Formula	Case	Theory	Remark	Result
pristine anatase TiO2(101)	surface Ti atom (bonded to 5 O, and to F of the adsorbate; 0.8 Å below the adsorbate-free surface's top heavy atom) beside reacted SiF4 (split into F3Si (on O and Ti) and F (on Ti)), coverage 0.86 × 10¹⁴ cm⁻²	r2SCAN+rVV10	other products may be lower	Ti-O bond length (min) 1.81 Å; longest Ti–O bond 2.04 Å; Ti–F bond length to the adsorbate 2.46 Å
hydroxylated α-Al2O3(0001) slab carrying 15.3 bridging OH groups per square nanometer of surface	Ti atom (bonded to 4 O, and to O of the surface) of intact adsorbed Ti(OEt)4, coverage 0.73 × 10¹⁴ cm⁻²	r2SCAN+rVV10	-	Ti-O bond length (min) 1.80 Å; longest Ti–O bond 1.87 Å; Ti–O bond length to the surface 2.25 Å; vertical distance above the highest heavy atom of the adsorbate-free surface 2.4 Å